Computed values

We ran PBEsol on HSE06 geometries on Mg at the Si position (Mg_Si) in 4H-CSi [P63mc] (4H polytype, charge -1, spin 1/2, on the quasi-cubic site of Si, about Cs symmetry, nucleus: Si with 4 C at 1.86 to 1.89 Å, 1.86 Å from the atom with the most spin) (remark: a mean over unlike nuclei or directions) and found that its net spin within the atom's Voronoi cell is 0.008 electrons.
We ran DD-PBE0 on HSE06 geometries on C on Si's site in beta-Si3N4 [P63/m] (charge -3, spin 1/2, about C1 symmetry, nucleus: Si with 4 N at 1.72 to 1.74 Å, 2.51 Å from the atom with the most spin) (remark: this charge is never the stable one) and found that its net spin within the atom's Voronoi cell is 0.007 electrons.
When a vacancy of Ge next to a vacancy of Si in zinc-blende SiGe [F-43m] (an ordered alloy, charge -2, spin 1, about Cs symmetry, nucleus: Si with 4 Ge at 2.40 to 2.44 Å, 4.33 Å from the atom with the most spin, mean of 4 alike) is calculated with r2SCAN on HSE06 geometries, the net spin within the atom's Voronoi cell is 0.059 electrons.
When an interstitial Hf atom (Hf_i) in diamond cubic Si [Fd-3m] (charge 0, spin 1, about C3v symmetry, nucleus: Si with 4 Si at 2.34 to 2.46 Å and 1 Hf at 2.77 Å, 2.77 Å from the atom with the most spin, mean of 3 alike) is calculated with DD-PBE0 on HSE06 geometries (remark: the ground state is unsure; sensitive to the k-mesh), the net spin within the atom's Voronoi cell is 0.115 electrons.